DFT results

formula  case  theory  remark  partial charge of the reacting Ru atom at the transition state from Bader analysis [e]  partial charge of the reacting Si atom at the transition state from Bader analysis [e]  partial charge of the reacting C atom at the transition state from Bader analysis [e]
clean Ru(0001)  reaction C3H7ClSi* → C3H7* + ClSi* at a full inhibitor layer of trichloro(propyl)silane (bound by Si(nPr)Cl3 → SiC3H7Cl* + 2 Cl*; 1.3 per nm²), surface cell area 1.57 nm²  r2SCAN+rVV10  an unconfirmed saddle  -0.03  1.41  -0.45